When the reaction SiMe2(nBu)(NMe2) → C8H20NSi* + H* (by C-H scission, with the H going to the surface's N; SiMe2(nBu)(NMe2) = butyl(dimethylamino)dimethylsilane) on bare TiN(100) slab (1.16 nm² surface unit cell) is calculated with r²SCAN+rVV10, the interatomic distance across the newly formed H–N bond in the relaxed product is 1.03 angstrom.